Calculated properties

Compound  Space group  System  Theory  Remark  Result
InSb₃Te₆  No. 6  free-standing 2D crystal, 1 layer  PBE+D3(BJ)  doubtful  VBM depth below vacuum 4.87 eV
Al3PAs2  I-4m2  (100) surface, 4.0 Å film  DFT-PBEsol  -  electron affinity χ 3.82 eV
Ta4CN  P-3m1  Nb substituting for Ta (next to 3 C), 1 in 16  DFT-r2SCAN  -  N(E) within ~0.4 eV of EF 0.348 states/eV per atom
Al2PAs  P3m1  (11-20) surface, 9.8 Å film  DFT-PBE  -  computed Eg (direct) 1.835 eV
ordered WSe₀.₂₅S₁.₇₅  -  neutral vacant S site (site 3 of 3) in a sheet, 36-atom cell, from the pure elements  DFT (LDA)  doubtful: it includes the strain energy of another functional's geometry  E_f 3.41 eV
trirutile-type magnesium tantalate  -  (001) face, 4.6 Å film  HSE06@PBE  -  VBM depth below vacuum 8.71 eV
CaHfNi10  P6/mmm  Cd substituting for Ni (site 1 of 3), 3.33% Cd  DFT-PBEsol  -  lattice constant a 4.752 Å; cell length c 7.882 Å; ⟨d⟩ from the doped site to its 6 NNs 2.522 Å; atomic volume change ΔΩ/Ω0 2.092 %
In2SbAs  P-4m2  -  DFT-PBE  -  cell volume per atom 33.0 Å3/atom
Ba₂S₃ (barium sulfide)  No. 109  (110) face, 6.5 Å film  DFT-PBEsol  doubtful: it includes the strain energy of another functional's geometry  surface energy σ 0.47 J/m²
shandite-type Rh₃Pb₂S₂  -  N-on-S substitution, 1 in 8  DFT-PBEsol  -  N(E) within ~0.4 eV of EF 0.469 states/eV per atom
copper gallium sulfide (CuGaS₂)  No. 156  (11-20) face, 7.5 Å film  PET-OMat-S (machine-learned potential)  -  surface energy σ 0.23 J/m²
ferroelectric lithium niobate  -  (11-20) face, 5.1 Å film  DFT-PBE  doubtful: it includes the strain energy of another functional's geometry  surface energy σ 0.78 J/m²
ordered WS₀.₂₅Se₁.₇₅  No. 8  -  rev-vdW-DF2  -  electron effective mass m* 0.52 m_0
Co-Pd compound CoPd  No. 166  -  DFT-PBE  -  lattice constant a 2.683 Å; cell length c 12.87 Å; volumetric mass density 10.27 g/cc; average nearest-neighbor distance 2.646 Å; min. internuclear distance 2.646 Å
Mg-Au compound Mg₃Au  No. 194  (0001) face, 4.3 Å film  r2SCAN+rVV10  -  work function 2.95 eV
Ti-Sn compound Ti₂Sn  No. 194  In-on-Sn substitution, 16.7% In  DFT-r2SCAN  doubtful: the average over energy may be far from the value at the Fermi level itself, and can even change the other way  N(E) within ~0.4 eV of EF 0.758 states/eV per atom